monoclinic Hg3SSeTe2Zn in #8 / Stillinger-Weber (force field) / vt (polycrystal) 1.561 km/s / θD^el 170.9 K
Mn8BC3 in P422 / PBEsol / vt (polycrystal) 3.656 km/s / θD^el 605.2 K
tetragonal FeNi2RuY4 in #139 / PET-OMat-S (machine-learned potential) / vt (polycrystal) 2.272 km/s / θD^el 281.7 K
Sn2Ge2RuP4 in P1 / HSE12s / vt (polycrystal) 3.544 km/s / θD^el 431.3 K
monoclinic Al2InP2Sb in #8 / LDA / vt (polycrystal) 3.004 km/s / θD^el 345.6 K
orthorhombic Ca2CoFe3Si4 in #21 / PET-OMat-S (machine-learned potential) / vt (polycrystal) 3.832 km/s / θD^el 508.7 K
cubic CdIn4MgO8 in #216 / PET-MAD-S 1.6 (machine-learned potential) / vt (polycrystal) 2.821 km/s / θD^el 397.8 K
triclinic Al4S5Se in #1 / PET-OMAD-S+D3(BJ) (machine-learned potential) / vt (polycrystal) 3.057 km/s / θD^el 366.8 K
Rb2Cs2Zn4AsP3 in Cm / PET-MAD-S 1.6 (machine-learned potential) / vt (polycrystal) 2.489 km/s / θD^el 271.1 K
monoclinic CdMg3Ti8 in #12 / PET-MAD-S 1.6 (machine-learned potential) / vt (polycrystal) 2.841 km/s / θD^el 357.1 K
monoclinic AlGa3O6 in #8 / PBEsol / vt (polycrystal) 3.820 km/s / θD^el 583.6 K
orthorhombic O8Sn3Ti in #21 / PBEsol / vt (polycrystal) 2.974 km/s / θD^el 421.5 K
orthorhombic AgLa2Pt4Zn3 in #21 / PET-MAD-S 1.6 (machine-learned potential) / vt (polycrystal) 1.429 km/s / θD^el 178.2 K
rhombohedral BaLaO6RuSr in #146 / PBEsol (remark: not the ground state) / vt (polycrystal) 2.585 km/s / θD^el 351.6 K
monoclinic AlGa2N2P in #8 / PBEsol / vt (polycrystal) 4.182 km/s / θD^el 580.2 K
CdB2ZrS3O3 in P1 / HISS / vt (polycrystal) 2.508 km/s / θD^el 319.7 K
triclinic AlGaSSe2TeZn in #1 / r2SCAN / vt (polycrystal) 2.394 km/s / θD^el 270.3 K
Hf4Pt4ZnHg3 in P-1 / PBEsol / vt (polycrystal) 1.753 km/s / θD^el 224.1 K
trigonal SSe5Zn6 in #157 / PET-MAD-S 1.6 (machine-learned potential) / vt (polycrystal) 2.398 km/s / θD^el 283.6 K
monoclinic Ag2CuNi9 in #12 / EAM (force field) / vt (polycrystal) 2.207 km/s / θD^el 320.0 K
orthorhombic ClI2Li3 in #44 / WC / vt (polycrystal) 1.246 km/s / θD^el 138.3 K
EuZn2GaSi in I4mm / HSE06 / vt (polycrystal) 2.895 km/s / θD^el 353.4 K
tetragonal AlHf8Pb3 in #89 / PBEsol / vt (polycrystal) 2.240 km/s / θD^el 264.2 K
tetragonal GeSi9 in #82 / GFN1-xTB (tight binding) / vt (polycrystal) 4.324 km/s / θD^el 509.4 K